Computed values

gaseous PH2(NEt2), name: (diethylamino)phosphine; PBE0-D3(BJ)//ωB97X-D3(BJ) (remark: not checked against measurements); IE_v: 8.30 eV; IE_ad: 7.45 eV
gaseous BCl2(OH), name: dichloro(hydroxy)borane; ωB97M-V//ωB97X-D3(BJ) (remark: not checked against measurements); IE_v: 11.73 eV; IE_ad: 11.21 eV